Task: estimate the PBE0-D3(BJ)//ωB97X-D3(BJ) result for the gas-phase dissociation ZrCp2 → ZrCp + Cp (remark: not checked against measurements; a ground state's spin is unsure).
Answer: ΔE_diss(0 K) 4.73 eV

Q: What does ωB97M-V//ωB97X-D3(BJ) give for the vapor-phase elimination of atomic Cl from MoOCl(OH) to give MoO(OH) (remark: not checked against measurements)?
A: The ΔE_diss(0 K) is 4.35 eV.

Task: estimate the r2SCAN-D4//ωB97X-D3(BJ) result for the gas-phase dissociation ZrEt → Zr + C2H5 (remark: not checked against measurements; a ground state's spin is unsure; an atom's spin-orbit lowering may be too small).
Answer: ΔE_diss(0 K) 2.39 eV

Q: What does r2SCAN-D4//ωB97X-D3(BJ) give for the gas-phase dissociation TiCl3(O2CH) → TiCl3 + O2CH (remark: not checked against measurements)?
A: The ΔE_diss(0 K) is 4.02 eV.

Task: estimate the ωB97M-V//ωB97X-D3(BJ) result for the gas-phase dissociation CoCp(CO)(NH3) → CoCp(CO) + NH3 (remark: not checked against measurements; the double hybrid and the other functionals disagree; a ground state's spin is unsure).
Answer: ΔE_diss(0 K) 0.53 eV

Q: What does r2SCAN-D4//ωB97X-D3(BJ) give for the gas-phase dissociation nPrOH → CH3CH2CHOH + H (parent molecule: 1-propanol) (remark: not checked against measurements)?
A: The ΔE_diss(0 K) is 3.78 eV.

Q: What does r2SCAN-D4//ωB97X-D3(BJ) give for the gas-phase dissociation SnH3(OiPr) → SnH3 + OiPr (remark: not checked against measurements)?
A: The ΔE_diss(0 K) is 3.10 eV.

Q: What does ωB97M-V//ωB97X-D3(BJ) give for the vapor-phase elimination of atomic H from ZnHCl to give ZnCl (remark: not checked against measurements)?
A: The ΔE_diss(0 K) is 3.43 eV.

Q: What does B2GP-PLYP-D3(BJ)//ωB97X-D3(BJ) give for SbCl → Sb + Cl (gas phase) (remark: not checked against measurements)?
A: The ΔE_diss(0 K) is 3.07 eV.

Q: What does B2GP-PLYP-D3(BJ)//ωB97X-D3(BJ) give for the gas-phase dissociation HfH(vinyl)3 → Hf(vinyl)3 + H (remark: not checked against measurements)?
A: The ΔE_diss(0 K) is 3.30 eV.

Task: estimate the PBE0-D3(BJ)//ωB97X-D3(BJ) result for the gas-phase dissociation InMe(hfac) → In(hfac) + CH3 (hfac: hexafluoroacetylacetonato) (remark: not checked against measurements).
Answer: ΔE_diss(0 K) 0.68 eV

Task: estimate the CCSD(T)//ωB97X-D3(BJ) result for the vapor-phase elimination of atomic Cl from BCl₂Br to give BClBr (remark: not checked against measurements).
Answer: ΔE_diss(0 K) 5.01 eV

Q: What does r2SCAN-D4//ωB97X-D3(BJ) give for the vapor-phase elimination of atomic F from Si(GeH₃)F₃ to give Si(GeH₃)F₂ (remark: not checked against measurements)?
A: The ΔE_diss(0 K) is 6.66 eV.

Task: estimate the ωB97M-V//ωB97X-D3(BJ) result for the vapor-phase elimination of atomic O from WO₂Cl₂ to give WOCl₂ (remark: not checked against measurements; a ground state's spin is unsure).
Answer: ΔE_diss(0 K) 6.85 eV

Task: estimate the r2SCAN-D4//ωB97X-D3(BJ) result for the vapor-phase elimination of atomic H from TiHF₂ to give TiF₂ (remark: not checked against measurements).
Answer: ΔE_diss(0 K) 2.76 eV

Q: What does r2SCAN-D4//ωB97X-D3(BJ) give for the gas-phase dissociation RuMeCl2 → RuCl2 + CH3 (remark: not checked against measurements)?
A: The ΔE_diss(0 K) is 1.95 eV.